Simulation summary

LAK on r²SCAN geometries run on non-crystalline In-Ga oxide of metal composition In:Ga = 1:5, O atom (bonded to 3 Ga at 1.85 to 1.93 Å), undefected host, quenched structure no. 6 (remark: such values missed their lab check; a learned potential made the glass) finished: ¹⁷O quadrupolar coupling constant C_Q = 5.21 MHz
r²SCAN run on migration of Nb atoms through the bulk ruthenium lattice (remark: this method missed its lab check) finished: migration energy of the Nb–vacancy pair on Ru sites = 2.37 eV